DFT results

[DFT-HSE06] (10-1)-oriented Gd1 O9 Ta3 surface (P2_1/m, no. 11), terminated by Gd over 2 O, from the bulk band edges: ionization potential = 7.0 eV
[DFT-r2SCAN] (110)-oriented sodium yttrium borohydride surface (C222_1, no. 20), terminated by Na over 3 H, from the bulk band edges: ionization potential = 8.1 eV
[DFT-r2SCAN] (101)-oriented Ag1 Au1 F6 Pd1 surface (P4_2nm, no. 102), terminated by AgF over F, from the bulk band edges: ionization potential = 7.5 eV
[DFT-r2SCAN] NaMg(SO4)F (C2/c), (100) surface, ending in O over O and NaMgSF, from the bulk band edges: ionization potential = 7.8 eV
[r²SCAN+rVV10] (010)-oriented lithium tetrabromogallate surface (P2_1/c, no. 14), terminated by 2 Br (out of GaBr3) over GaBr (out of GaBr3), Br, Li, Li, Br and GaBr3, from the bulk band edges: ionization potential = 7.6 eV
[DFT-HSE06] (10-12)-oriented Ba1 Cu2 Ge1 S4 surface (P3_121, no. 152), terminated by CuS2 over Ge, from the bulk band edges: ionization potential = 5.5 eV
[DFT-HSE06] (111)-oriented F10 Rb1 Y3 surface (Fm-3m, no. 225), terminated by 3 F over 3 F and RbY3, from the bulk band edges: ionization potential = 9.9 eV
[r²SCAN+rVV10] BaSbSe2F (P-1), (011) surface, ending in Ba over Se, from the bulk band edges: ionization potential = 5.0 eV